bare (110) face of molybdenum, reaction GaCl3 → Ga* + Cl* + Cl* + Cl* (in which further bonds part too), surface cell area 1.12 nm² by RPBE//r2SCAN+rVV10 (remark: not checked against measurements; other bonds change too) → ΔE_r for forming the adsorbed products from the non-interacting reactants, with the surface annealed -3.30 eV
the reaction dmpd* + O* → CH3C(CH2)CHC(CH2)CH2* + OH* on Ru(10-15), dmpd: 2,4-dimethylpentadienyl by optB88-vdW//rev-vdW-DF2 (remark: not checked against measurements) → reaction energy at infinite separation of the adsorbed species 0.40 eV